When Nb4Mo2Sn3C3 [C2/c, No. 15] is calculated with r2SCAN, the density of states at the Fermi energy is 0.54 per eV per atom. When Fe2Ni3Ir2 [C2/m, No. 12] is calculated with r2SCAN, the local magnetic moment on Fe is 3.07 Bohr magnetons and the local magnetic moment on Ir is 0.25 Bohr magnetons.